{"formula": "a-Si₀.₇₇Sr₀.₁₄Mg₀.₀₉O₁.₇₇", "xc": "r2SCAN+rVV10", "remark": "a learned potential made the glass", "mean Z*_Mg [e]": 1.95, "mean Z*_O [e]": -1.67, "mean Z*_Si [e]": 3.17, "mean Z*_Sr [e]": 2.42}
{"formula": "amorphous Ge20Se73S7", "xc": "r2SCAN+rVV10", "remark": "a learned potential made the glass", "volumetric mass density [g/cc]": 3.972, "Young's modulus (Y) [GPa]": 12.233, "average coordination number": 2.400, "mean nearest-neighbour bond distance [Å]": 2.355, "formation energy E_f [eV/atom]": -0.104}